Simulation summary

| crystal | case | method | remark | result |
|---|---|---|---|---|
| amorphous phase of SiO₂ | one CH4 molecule, transition state at a single cell's bottleneck: centre to nearest atom of the empty glass 2.59 Å, ring composition 9 Si and 9 O, shortest guest–glass separation H···O 2.31 Å | r2SCAN+rVV10 | a learned potential made the glass | Bader charge of the molecule 0.02 e; longest bond length in the molecule 1.090 Å; largest displacement of an atom of the glass 0.33 Å; strain energy of the glass 0.16 eV |
| amorphous SiOCN with 11% H (modelled as Si40O40N18C10H14) | one NO molecule, at one cell's bottleneck, centred 1.88 Å from the nearest atom of the undisturbed glass, closest contact N to H 2.02 Å, at the transition state | r2SCAN+rVV10 | the glass is a bond-switching model; the search can miss sites where the gas takes an electron or reacts; the gas only turns or shifts at the saddle | Bader charge of the molecule -0.05 e; share of the free molecule's spin that stays on it 0.96; bond length in the molecule 1.169 Å; largest displacement of an atom of the glass 0.42 Å; strain energy of the glass 0.07 eV |